Calculated properties

## bare W(110) versus amorphous Si3N4 with 4.3 F and 4.3 NH per nm², initial uptake of tetrakis(dimethylamido)hafnium after the inhibitor aniline (100 Pa; a full layer wherever it stays), precursor supplied at 10 Pa
transition-state theory on rev-vdW-DF2//r2SCAN+rVV10 (no better than guessing on published processes) results
remark: this method missed its lab check on sticking probabilities; first steps on ideal surfaces, not a film's selectivity; one patch of a glass that a learned potential made; the limits are for a further step that takes 1 s or no time; the slab has a lower form; this approach missed its lab check on selectivity; uptake on W(110) is rough
lower limit of log10 of the uptake rate on W(110) over that on fluorinated Si3N4 (150 °C): -4.8
lower limit of log10 of the uptake rate on W(110) over that on fluorinated Si3N4 (250 °C): -4.1
lower limit of log10 of the uptake rate on W(110) over that on fluorinated Si3N4 (350 °C): -3.7
upper limit of log10 of the uptake rate on W(110) over that on fluorinated Si3N4 (150 °C): -3.2
upper limit of log10 of the uptake rate on W(110) over that on fluorinated Si3N4 (250 °C): -2.7
upper limit of log10 of the uptake rate on W(110) over that on fluorinated Si3N4 (350 °C): -2.4